## Pt3In5Al [No. 156], -0.5% axial strain in the [0001] direction
PBEsol results
mean atomic volume: 20.8 Å3/atom

## BaPbZr2O6 [No. 107]
PET-OMAD-S (machine-learned potential) results
mean atomic volume: 14.6 Å3/atom

## ordered Si0.5Sn0.5 [No. 186], (0001)-plane biaxial strain: -0.5%
TPSS results
mean atomic volume: 27.5 Å3/atom

## TiCoNiSi6 [No. 107], +1.5% axial strain in the [100] direction
PBE results
mean atomic volume: 14.4 Å3/atom